According to r2SCAN, the Bi2K4S (20-1) surface [C2/m] has an adsorption energy of whole CO2 in r2SCAN of -1.36 eV.
At the r2SCAN level, Zr2N2Te [P-3m1] shows a shear modulus of 72 GPa and a Young's modulus of 185 GPa.
At the r2SCAN level, the Mo3Ti2N6 (0001) surface [P6_3/mcm] shows a surface energy of 2.0 J/m2.
According to r2SCAN, monoclinic ScBiO3 has a bulk modulus of 97 GPa.